Relaxed structures from a DFT study of the aqueous cleavage of the Ti-N bond of Ti(OH)3-NHTi(OH)3 (a cluster model of the oxidised surface of a nitride of Ti) by water (helped by NH3); 3 further explicit waters, hydrolysis

They can include metastable forms and fragments. Learned potentials proposed many of the starting structures.

The products' complex (18 H, 2 N, 10 O and 2 Ti atoms, singlet), relaxed in B3LYP-D4 in a continuum of water:
32
pbc="F F F"
O -0.975 0.177 2.048
Ti -1.629 -1.421 0.712
O -2.327 -2.157 -0.895
O -2.015 -2.532 1.88
N -3.521 -0.225 0.919
Ti 1.98 1.962 -0.082
O 2.211 -0.066 0.867
O 3.88 1.91 -0.055
O 0.69 2.014 1.395
O 0.287 -1.794 0.382
N 1.197 -1.338 -2.156
O -1.271 0.516 -0.857
O 1.258 1.302 -1.478
O 1.902 3.834 -0.345
H 1.261 4.201 -0.971
H -0.303 0.895 1.762
H 1.445 -0.704 0.724
H -4.351 -0.757 0.646
H 2.999 -0.546 0.574
H -3.49 0.607 0.324
H 0.6 -2.615 0.79
H -2.86 -2.962 -0.833
H 0.827 -1.686 -1.231
H 2.096 -1.779 -2.372
H 1.314 -0.295 -2.043
H 0.532 -1.542 -2.907
H -1.658 0.254 -1.706
H -0.358 0.835 -1.078
H -0.662 -0.157 2.902
H 0.235 2.864 1.478
H -3.672 0.099 1.876
H 4.38 1.109 -0.269
